{"compound": "Al2 Cd1 Cs1 P3", "space_group": "Ama2", "system": "neutral Cd vacancy defect, Cd-rich", "method": "r2SCAN meta-GGA", "E_f [eV]": 1.76}
{"compound": "V2AlC MAX phase", "space_group": "P63/mmc", "system": "neutral Al vacancy, Al-rich", "method": "r2SCAN meta-GGA", "E_f [eV]": 2.99}
{"compound": "WSi2O6", "space_group": "C2/c", "system": "neutral O vacancy, O-rich", "method": "r2SCAN+U", "E_f [eV]": 5.42}
{"compound": "Fe1 Mn15 N20 V4", "space_group": "P4/m", "system": "neutral N vacancy defect, N-rich", "method": "r2SCAN meta-GGA", "E_f [eV]": 0.40}
{"compound": "Co1 Sc3 Si2", "space_group": "Pnma", "system": "neutral Sc vacancy defect, Sc-rich", "method": "r2SCAN meta-GGA", "E_f [eV]": 2.44}
{"compound": "Ni1 Pd4", "space_group": "I4/mmm", "system": "neutral Ni vacancy defect, Ni-rich", "method": "r2SCAN meta-GGA", "E_f [eV]": 1.09}
{"compound": "Ag2 Cu1 Ta1 Te4", "space_group": "P-42m", "system": "neutral Cu vacancy defect, Cu-rich", "method": "r2SCAN meta-GGA", "E_f [eV]": 0.98}
{"compound": "Li10 N9 Zn8", "space_group": "P31m", "system": "neutral N vacancy defect, N-rich", "method": "r2SCAN meta-GGA", "E_f [eV]": 0.27}